Q: What does r2SCAN ΔSCF on HSE06 geometries give for a Si atom (bonded to 2 O at 1.63 to 1.64 Å and 1 C at 1.91 Å; 1.8 Å from the defect's centre; 1.2 Å into the amorphous SiO2 from the interface at the C face (000-1) of 4H-SiC) at an O vacancy (charge -1; spin moment 1 μB; 1.7 Å into the amorphous SiO2 from the interface at the C face (000-1) of 4H-SiC) in a stack of SiO$_{2}$/4H-SiC (polar faces) (remark: atoms' shifts narrowly missed their lab check; one small model of the interface; the mean of any spin-split line; includes a move of the unpaired electrons, which photoemission may not show; the frozen core made Si's shifts 12% too large in test molecules; includes this model's interface dipole)?
A: The Si 2p core-level shift relative to the mean binding energy inside defect-free 4H-SiC is -0.49 eV.